First-principles data

## Ba4CaSn3O12 (Im-3m)
DFT-r2SCAN results
average QTAIM atomic volume of Ba: 23.0 Å^3
average QTAIM atomic volume of Ca: 10.4 Å^3
average QTAIM atomic volume of Sn: 9.6 Å^3
average QTAIM atomic volume of O: 14.1 Å^3

## Sc4Ni3Pt2 (C2/m)
DFT-r2SCAN results
average QTAIM atomic volume of Sc: 10.7 Å^3
average QTAIM atomic volume of Ni: 16.8 Å^3
average QTAIM atomic volume of Pt: 26.6 Å^3

## NiAs-type CrTe (P63/mmc)
DFT-r2SCAN results
average QTAIM atomic volume of Cr: 13.7 Å^3
average QTAIM atomic volume of Te: 33.8 Å^3

## Ti6TaAl5 (Cmmm)
DFT-r2SCAN results
average QTAIM atomic volume of Ti: 12.7 Å^3
average QTAIM atomic volume of Ta: 22.5 Å^3
average QTAIM atomic volume of Al: 19.4 Å^3

## Ni8N (Fm-3m)
DFT-r2SCAN results
average QTAIM atomic volume of Ni: 10.5 Å^3
average QTAIM atomic volume of N: 7.1 Å^3

## LiZn13 (Fm-3c)
DFT-r2SCAN results
average QTAIM atomic volume of Li: 5.0 Å^3
average QTAIM atomic volume of Zn: 16.3 Å^3

## NaTl2AgI4 (P2/m)
r²SCAN+rVV10 results
average QTAIM atomic volume of Na: 10.0 Å^3
average QTAIM atomic volume of Tl: 33.1 Å^3
average QTAIM atomic volume of Ag: 21.9 Å^3
average QTAIM atomic volume of I: 46.4 Å^3

## ZnCoF6 (R-3)
r²SCAN+U results
average QTAIM atomic volume of Zn: 8.3 Å^3
average QTAIM atomic volume of Co: 6.2 Å^3
average QTAIM atomic volume of F: 12.6 Å^3

## La5Au2Sn (I4/mcm)
DFT-r2SCAN results
average QTAIM atomic volume of La: 27.3 Å^3
average QTAIM atomic volume of Au: 34.1 Å^3
average QTAIM atomic volume of Sn: 44.0 Å^3

## LaScRuGe2 (I-4m2)
DFT-r2SCAN results
average QTAIM atomic volume of La: 22.1 Å^3
average QTAIM atomic volume of Sc: 11.0 Å^3
average QTAIM atomic volume of Ru: 23.6 Å^3
average QTAIM atomic volume of Ge: 22.5 Å^3

## Y3PtGa5 (P-62m)
DFT-r2SCAN results
average QTAIM atomic volume of Y: 15.8 Å^3
average QTAIM atomic volume of Pt: 25.5 Å^3
average QTAIM atomic volume of Ga: 20.9 Å^3

## AgFe2S3 (P2_1/c)
DFT-r2SCAN results
average QTAIM atomic volume of Ag: 21.5 Å^3
average QTAIM atomic volume of Fe: 12.1 Å^3
average QTAIM atomic volume of S: 26.1 Å^3